[rigid-ion Morse (force field)] SiGeO4 (space group I-4) (remark: doubtful): Voigt–Reuss–Hill shear modulus = 41.06 GPa, isotropic Young's modulus in the Voigt–Reuss–Hill (VRH) scheme = 110.9 GPa, elastic constant C11 = 152.5 GPa, elastic constant C12 = 108.9 GPa, elastic constant C44 = 62.67 GPa, ν_H = 0.350
[DFT (PBEsol)] LaCdPO (space group R-3m): Voigt–Reuss–Hill shear modulus = 47.87 GPa, isotropic Young's modulus in the Voigt–Reuss–Hill (VRH) scheme = 121.8 GPa, elastic constant C11 = 155.6 GPa, elastic constant C12 = 62.92 GPa, elastic constant C13 = 54.58 GPa
[PET-OMat-S (machine-learned potential)] Ti4FeRh (space group P4/mmm): Voigt–Reuss–Hill shear modulus = 66.23 GPa, isotropic Young's modulus in the Voigt–Reuss–Hill (VRH) scheme = 173.3 GPa, elastic constant C11 = 261.5 GPa, elastic constant C12 = 88.17 GPa, elastic constant C13 = 109.6 GPa, elastic constant C33 = 222.1 GPa
[PET-OMat-S (machine-learned potential)] V2Fe2PtNi3 (space group I4mm), on the lattice of Mn2Fe2PtNi3: Voigt–Reuss–Hill shear modulus = 73.12 GPa, isotropic Young's modulus in the Voigt–Reuss–Hill (VRH) scheme = 194.0 GPa, elastic constant C11 = 234.3 GPa, elastic constant C12 = 126.6 GPa, elastic constant C13 = 180.6 GPa, elastic constant C33 = 292.8 GPa
[SevenNet-0 (machine-learned potential)] LuInPbCl6 (space group P312): Voigt–Reuss–Hill shear modulus = 4.02 GPa, isotropic Young's modulus in the Voigt–Reuss–Hill (VRH) scheme = 11.19 GPa, elastic constant C11 = 28.60 GPa, elastic constant C12 = 22.86 GPa, elastic constant C13 = 12.45 GPa, elastic constant C33 = 16.46 GPa
[PET-OMat-S (machine-learned potential)] K4NiO4 (space group C2/m): Voigt–Reuss–Hill shear modulus = 15.25 GPa, isotropic Young's modulus in the Voigt–Reuss–Hill (VRH) scheme = 38.64 GPa, ν_H = 0.267, polycrystalline P-wave velocity = 4.194 km s⁻¹, isotropic aggregate V_S = 2.364 km s⁻¹, Debye temperature from elastic wave velocities = 294.1 K
[SevenNet-l3i5 (machine-learned potential)] SrAu2BiF8 (space group P-1): Voigt–Reuss–Hill shear modulus = 10.04 GPa, isotropic Young's modulus in the Voigt–Reuss–Hill (VRH) scheme = 27.35 GPa, ν_H = 0.363, polycrystalline P-wave velocity = 2.626 km s⁻¹, isotropic aggregate V_S = 1.218 km s⁻¹, Debye temperature from elastic wave velocities = 158.1 K
[MACE-MPA-0 (machine-learned potential)] NiCo6In (space group P4/mmm): Voigt–Reuss–Hill shear modulus = 73.12 GPa, isotropic Young's modulus in the Voigt–Reuss–Hill (VRH) scheme = 191.9 GPa, elastic constant C11 = 250.2 GPa, elastic constant C12 = 147.3 GPa, elastic constant C13 = 143.3 GPa, elastic constant C33 = 186.7 GPa
[DFT (PBEsol)] MgHg2ZnTe4 (space group R3m): Voigt–Reuss–Hill shear modulus = 14.47 GPa, isotropic Young's modulus in the Voigt–Reuss–Hill (VRH) scheme = 38.90 GPa, elastic constant C11 = 64.89 GPa, elastic constant C12 = 31.68 GPa, elastic constant C13 = 27.82 GPa, elastic constant C33 = 69.80 GPa
[PET-MAD-S 1.6 (machine-learned potential)] Hg4Zn2SeTe5 (space group Cm): Voigt–Reuss–Hill shear modulus = 15.94 GPa, isotropic Young's modulus in the Voigt–Reuss–Hill (VRH) scheme = 42.50 GPa, ν_H = 0.333, polycrystalline P-wave velocity = 2.988 km s⁻¹, isotropic aggregate V_S = 1.495 km s⁻¹, Debye temperature from elastic wave velocities = 157.2 K
[PET-MAD-S 1.6 (machine-learned potential)] In4GaAlSb6 (space group Cm): Voigt–Reuss–Hill shear modulus = 23.25 GPa, isotropic Young's modulus in the Voigt–Reuss–Hill (VRH) scheme = 59.44 GPa, ν_H = 0.278, empirical-model Hv = 3.510 GPa, polycrystalline P-wave velocity = 3.744 km s⁻¹, isotropic aggregate V_S = 2.075 km s⁻¹
[SevenNet-l3i5 (machine-learned potential)] Ta6W (space group C2/m): Voigt–Reuss–Hill shear modulus = 31.25 GPa, isotropic Young's modulus in the Voigt–Reuss–Hill (VRH) scheme = 89.21 GPa, ν_H = 0.427, polycrystalline P-wave velocity = 3.838 km s⁻¹, isotropic aggregate V_S = 1.368 km s⁻¹, Debye temperature from elastic wave velocities = 176.5 K
[PET-OMat-S (machine-learned potential)] Zr6VSb2 (space group P-62m): Voigt–Reuss–Hill shear modulus = 40.25 GPa, isotropic Young's modulus in the Voigt–Reuss–Hill (VRH) scheme = 106.4 GPa, elastic constant C11 = 155.2 GPa, elastic constant C12 = 84.04 GPa, elastic constant C13 = 78.59 GPa, elastic constant C33 = 115.1 GPa
[PET-OMat-S (machine-learned potential)] Hg5S2Te3 (space group I-4m2): Voigt–Reuss–Hill shear modulus = 12.30 GPa, isotropic Young's modulus in the Voigt–Reuss–Hill (VRH) scheme = 33.32 GPa, elastic constant C11 = 61.79 GPa, elastic constant C12 = 19.58 GPa, elastic constant C13 = 33.41 GPa, elastic constant C33 = 46.38 GPa
[SevenNet-0 (machine-learned potential)] RuFeCo4 (space group Pmmm): Voigt–Reuss–Hill shear modulus = 81.47 GPa, isotropic Young's modulus in the Voigt–Reuss–Hill (VRH) scheme = 220.6 GPa, ν_H = 0.354, polycrystalline P-wave velocity = 6.079 km s⁻¹, isotropic aggregate V_S = 2.890 km s⁻¹, Debye temperature from elastic wave velocities = 433.4 K
[MACE-MPA-0 (machine-learned potential)] NaAlAg2Cl6 (space group R3), under an applied pressure of 6 GPa (remark: doubtful): Voigt–Reuss–Hill shear modulus = 15.20 GPa, isotropic Young's modulus in the Voigt–Reuss–Hill (VRH) scheme = 41.88 GPa, ν_H = 0.378, polycrystalline P-wave velocity = 4.448 km s⁻¹, isotropic aggregate V_S = 1.970 km s⁻¹, Debye temperature from elastic wave velocities = 242.7 K